crystal; space group; method; calculated band gap Eg [eV]
tetragonal BaAu2Sn2; No. 139; HSE12s; 0.0